Simulation summary

* [Ag(C₃H₄N₂)(OH)]⁰(aq), linear, singlet, ligand bound by 1 ring N, protonated at ring N; ligand, in any protonation state: pyrazole: B3LYP-D4/C-PCM with 12 explicit outer waters avg. d(Ag–N_ring) 2.096 Å, average Ag–O(hydroxide) bond length 2.086 Å, no. of H-bonds donated to outer H₂O 1, hydrogen-bond number N_HB (donor: outer waters, acceptor: solute) 2
* [Ag(C₂H₃N₃)(H₂O)₂]⁺ dissolved in water, T-shaped, singlet, ligand bound by 1 ring N, protonated at ring N; ligand, in any protonation state: 1,2,4-triazole: B3LYP-D4/C-PCM with 12 explicit outer waters avg. d(Ag–N_ring) 2.141 Å, d_avg(Ag–OH₂) 2.439 Å, no. of H-bonds donated to outer H₂O 5, hydrogen-bond number N_HB (donor: outer waters, acceptor: solute) 3
* [Ag(C₆H₄N₃)(H₂O)]⁰(aq), linear, singlet, ligand bound by 1 ring N; ligand, in any protonation state: benzotriazole: B3LYP-D4/C-PCM with 12 explicit outer waters avg. d(Ag–N_ring) 2.090 Å, d_avg(Ag–OH₂) 2.147 Å, no. of H-bonds donated to outer H₂O 2, hydrogen-bond number N_HB (donor: outer waters, acceptor: solute) 3